compound & symmetry & system & method & remark & result \\
\hline
Ga3Al2P2Bi3 & R3m & - & DFT (PBEsol) & - & near-Fermi-level density of states (DOS, window half-width ≈ 0.2 eV) 0.079 states/eV per atom \\
TiV3C2 & P3m1 & - & mBEEF & - & near-Fermi-level density of states (DOS, window half-width ≈ 0.2 eV) 0.666 states/eV per atom \\
IrNi$_{3}$Sc$_{2}$ & R$\bar{3}$m & - & TM & - & near-Fermi-level density of states (DOS, window half-width ≈ 0.2 eV) 0.953 states/eV per atom \\
CrB-type GeY & - & - & r2SCAN+SOC & - & near-Fermi-level density of states (DOS, window half-width ≈ 0.2 eV) 0.455 states/eV per atom; average v$_{F}$ 4.975 10⁵ m/s \\
Cd$_{2}$MgSn & P4/mmm & at the lattice parameters of MgAg$_{2}$Sn & DFT-LDA & - & near-Fermi-level density of states (DOS, window half-width ≈ 0.2 eV) 0.330 states/eV per atom; average v$_{F}$ 12.29 10⁵ m/s \\
CuIrMg$_{4}$ & P4/mmm & at the lattice parameters of IrCuIn$_{4}$ & r2SCAN+rVV10 & - & near-Fermi-level density of states (DOS, window half-width ≈ 0.2 eV) 0.331 states/eV per atom \\
Ge$_{2}$LaMnPd & I$\bar{4}$m2 & P = 5 GPa & DFT (PBEsol) & - & near-Fermi-level density of states (DOS, window half-width ≈ 0.2 eV) 0.544 states/eV per atom; spin polarization near E$_{F}$ -0.87 %; maximum local spin moment 3.243 μ_B \\
AuPt$_{2}$Zn & I$\bar{4}$m2 & - & r2SCAN+rVV10 & - & near-Fermi-level density of states (DOS, window half-width ≈ 0.2 eV) 0.527 states/eV per atom; average v$_{F}$ 4.743 10⁵ m/s \\
TaRh2Al & Fm-3m & - & r2SCAN meta-GGA & - & near-Fermi-level density of states (DOS, window half-width ≈ 0.2 eV) 1.002 states/eV per atom; average v$_{F}$ 2.617 10⁵ m/s \\
InPd$_{3}$ & Pm$\bar{3}$m & uniaxial strain ε = -0.8% along [110] & HSE06 hybrid DFT & - & near-Fermi-level density of states (DOS, window half-width ≈ 0.2 eV) 0.475 states/eV per atom; average v$_{F}$ 5.373 10⁵ m/s; E$_{strain}$ 0.291 meV atom⁻¹; longitudinal stress in uniaxial tension (+) or compression (−) -0.745 GPa \\
CrCo2 & P63/mmc & - & HSE06 hybrid DFT & - & near-Fermi-level density of states (DOS, window half-width ≈ 0.2 eV) 0.672 states/eV per atom; arithmetic mean of the Voigt and Reuss shear moduli 75.79 GPa; Young's modulus (Voigt–Reuss–Hill average) 208.8 GPa; elastic modulus C$_{11}$ 399.7 GPa; elastic modulus C$_{12}$ 347.7 GPa; elastic modulus C$_{13}$ 132.9 GPa \\
AuCaSi & P$\bar{6}$m2 & - & DFT (PBEsol) & doubtful: it relaxed to a cell whose proportions differ from the given one's by over 8% & near-Fermi-level density of states (DOS, window half-width ≈ 0.2 eV) 0.421 states/eV per atom; average v$_{F}$ 6.453 10⁵ m/s; Drude ħω_p (rms average over x, y and z) 5.280 eV; free-carrier plasma energy in the ab plane 4.621 eV; bare c-axis plasma frequency ω$_{p}$,c 6.398 eV; ρ$_{0λ}$ averaged over transport directions 13.52 10⁻¹⁶ Ω m² \\